{"formula": "VO(100) slab", "sg": "Pmmn", "case": "on: cation", "xc": "r2SCAN+U", "remark": "with the NH3 split", "adsorption energy of NH3 on a metal or metalloid ion [eV]": -1.97}
{"formula": "Ti2Gd2O7(211) slab", "sg": "Fd-3m", "case": "on: cation", "xc": "r2SCAN meta-GGA", "remark": "with the NH3 split", "adsorption energy of NH3 on a metal or metalloid ion [eV]": -2.61}